| Compound | Space group | Method | Remark | Formation energy per atom [eV atom⁻¹] |
|---|---|---|---|---|
| Zn4S2SeTe | P3m1 | DFT-PBEsol | - | -0.62 |
| Sr3Ca3As4N2 | P-62m | DFT-PBEsol | - | -0.78 |
| Pt3Ni2GeSi4 | Amm2 | SevenNet-0 (machine-learned potential) | doubtful: it relaxed to a cell whose proportions differ from the given one's by over 8% | -0.45 |
| hafnium chromium nitride (HfCrN) | P4/nmm | BEEF-vdW | - | -1.07 |